Simulation summary

Ba2AuN in R-3m / PET-OMat-S (machine-learned potential) / bulk modulus 34 GPa
SrMgPtGe2 in #119 / PET-OMat-S (machine-learned potential) / bulk modulus 69 GPa
Ru2Ni in #139 / HSE06 / bulk modulus 277 GPa
Cd2Hg2ZnSe5 in #160 / PBEsol / bulk modulus 53 GPa
BaRuRhP2 in I-4m2 / SevenNet-l3i5 (machine-learned potential) / bulk modulus 83 GPa
ZnThN2 in #59 / rVV10+SOC / bulk modulus 100 GPa
Zr3CuZn2 in #123 / PBEsol / bulk modulus 121 GPa
Rb2Mg2AsSb in #99 / N12 / bulk modulus 20 GPa
Ru5TiSi4 in #123 / SevenNet-l3i5 (machine-learned potential) / bulk modulus 251 GPa
In3PAsBi in Imm2 / PET-MAD-S 1.6 (machine-learned potential) / bulk modulus 51 GPa
WRhCu4 in #216 / PET-OMAD-S (machine-learned potential) / bulk modulus 225 GPa
GaAl3As2Sb2 in #8 / PET-OMAD-S (machine-learned potential) / bulk modulus 56 GPa
Sc4HfZrN4 in #12 / PET-OMat-S (machine-learned potential) / bulk modulus 145 GPa
Mg2HgGe in #225 / BLYP / bulk modulus 47 GPa
V6CN5 in #164 / PET-OMat-S (machine-learned potential) / bulk modulus 287 GPa
CaPt2SiGe in #107 / SevenNet-l3i5 (machine-learned potential) / bulk modulus 95 GPa
Sr2CdSi in #38 / PET-OMAD-S (machine-learned potential) / bulk modulus 32 GPa
LuCuGe in P63mc / HSE06 / bulk modulus 97 GPa
Pt5Ga in #65 / PET-OMAD-S (machine-learned potential) / bulk modulus 241 GPa
Zn5SSe4 in #139 / MACE-MPA-0 (machine-learned potential) / bulk modulus 70 GPa
LiSr2LaSe4 in #10 / PBEsol / bulk modulus 45 GPa
Zr4N in #221 / r²SCAN / bulk modulus 137 GPa
Y2ZnPd3 in #166 / r²SCAN / bulk modulus 115 GPa
Cs2MgBr4 in I4/mmm / PET-OMAD-S (machine-learned potential) / bulk modulus 17 GPa